Calculated properties

Ba3Sc2O6 (I4/mmm) / r²SCAN / shear modulus 49 GPa / Young's modulus 126 GPa
Cu9Zn7Ga2 (P-31m) / r²SCAN / shear modulus 42 GPa / Young's modulus 115 GPa
MnO2 (Pbcn) / r2SCAN+U / shear modulus 145 GPa / Young's modulus 359 GPa
Fe5TiO8 (R-3m) / r²SCAN / shear modulus 61 GPa / Young's modulus 164 GPa
3R-Nb2CS2 / r²SCAN / shear modulus 36 GPa / Young's modulus 89 GPa
NaBiMo2O6 (Fm-3m) / r²SCAN / shear modulus 52 GPa / Young's modulus 143 GPa
Ba3Ni2 (P-6m2) / r²SCAN / shear modulus 7 GPa / Young's modulus 19 GPa
Zr9S2 (P21/c) / PBEsol / shear modulus 41 GPa / Young's modulus 111 GPa
Li2Ba3Fe4As6 (C2/m) / r²SCAN / shear modulus 30 GPa / Young's modulus 74 GPa
CrO2 (Pbcn) / r²SCAN / shear modulus 127 GPa / Young's modulus 325 GPa
Li4ON2 (P4/mmm) / r²SCAN / shear modulus 42 GPa / Young's modulus 105 GPa
HfTaB2N (R3m) / r²SCAN / shear modulus 200 GPa / Young's modulus 490 GPa
PtCrNbO6 (P312) / r²SCAN / shear modulus 118 GPa / Young's modulus 307 GPa
SrLu3AlSiO9 (P21/c) / r²SCAN / shear modulus 60 GPa / Young's modulus 154 GPa
NaCu3S2 (R-3m) / r2SCAN+rVV10 / shear modulus 15 GPa / Young's modulus 37 GPa
ordered Hg0.5Zn0.5I2 (I-4) / r²SCAN / shear modulus 5 GPa / Young's modulus 13 GPa
VMoO5F (Pc) / r²SCAN / shear modulus 35 GPa / Young's modulus 80 GPa
CaAl2SiS6 (P1) / r²SCAN / shear modulus 13 GPa / Young's modulus 33 GPa
Cu2ZnSnTe2Se2 (C2) / r2SCAN+rVV10 / shear modulus 25 GPa / Young's modulus 66 GPa
SbAsSe3 (C2) / r2SCAN+rVV10 / shear modulus 13 GPa / Young's modulus 32 GPa
PbSb2Te4 (R-3m) / r2SCAN+rVV10 / shear modulus 22 GPa / Young's modulus 54 GPa
ordered Cd0.5Zn0.5As2 (Cc) / r²SCAN / shear modulus 28 GPa / Young's modulus 72 GPa
TlCuSe4 (P212121) / r2SCAN+rVV10 / shear modulus 13 GPa / Young's modulus 34 GPa
NaSrHgBi (P4/nmm) / r2SCAN+rVV10 / shear modulus 22 GPa / Young's modulus 52 GPa